Simulation summary

When interstitial As in zinc-blende GaAs (space group F-43m) (charge +1) is calculated with r2SCAN meta-GGA (remark: such values missed their lab check; one k-point can split like atoms by about 0.3 eV), the initial-state As 3d binding-energy shift from the perfect crystal (one atom 0.0 Å from the defect's centre) is 0.42 eV, the initial-state As 3d binding-energy shift from the perfect crystal (mean over 2 atoms 2.4 Å from the defect's centre) is 0.54 eV, the initial-state As 3d binding-energy shift from the perfect crystal (one atom 3.3 Å from the defect's centre) is 0.19 eV, the initial-state As 3d binding-energy shift from the perfect crystal (one atom 3.4 Å from the defect's centre) is 0.20 eV, the initial-state As 3d binding-energy shift from the perfect crystal (mean over 2 atoms 3.7 Å from the defect's centre) is 0.24 eV and the initial-state As 3d binding-energy shift from the perfect crystal (one atom 4.2 Å from the defect's centre) is 0.40 eV.